According to PBEsol on HSE06 geometries, Lu on Hf's site in HfO2 (Pca21) (charge +1, spin 1, about C1 symmetry) (remark: a lower, rearranged state exists; the electron may be partly the host's own) has a spin population summed over all Hf atoms of -0.06 electrons, a spin population summed over all Lu atoms of 0.02 electrons and a spin population summed over all O atoms of 2.04 electrons.